First-principles data

Calculations on the calcium zirconium iron oxide Ca2ZrFeO6 (space group Fm-3m, #225) with DFT-r2SCAN yield a density of 4.411 g/cm³, a mean distance to the nearest neighbour of 2.086 Å, a lattice constant a of 7.866 Å and a mean distance from the Ca site to its 12 nearest neighbours of 2.782 Å. With DFT-r2SCAN, we obtain for Al2Ge2Se3S (space group Fmm2) a density of 4.228 g/cm³, a mean distance to the nearest neighbour of 2.434 Å, a lattice constant a of 6.149 Å, a lattice constant b of 10.84 Å, a lattice constant c of 11.04 Å and a mean distance from Ge to its 6 nearest neighbours of 2.951 Å.